{"formula": "wurtzite AlN", "sg": "P63mc", "case": "Ru on Al's site, charge -1, spin 1, about C3v symmetry, nucleus: Al with 4 N at 1.88 to 1.90 Å, 5.41 Å from the atom with the most spin, mean of 3 alike", "xc": "DD-PBE0 on HSE06 geometries", "remark": "the ground state is unsure; the isotropic part lacks core polarization", "isotropic ²⁷Al hyperfine coupling a [MHz]": 0.96, "axial ²⁷Al hyperfine coupling b (A∥ = a + 2b) [MHz]": 0.15}